C-type O3Y2, defect pair of an Al dopant on an Y site and the H interstitial, charge +1, on the Y site with 6 O at 2.25 to 2.33 Å, atom: Al with 4 O at 1.82 to 1.84 Å, part of the defect | HSE06 ΔSCF on r2SCAN geometries (remark: such values missed their lab check, which had only other elements) | core-level Al 2p binding-energy shift (relative to Al on Y's site at charge 0) 0.34 eV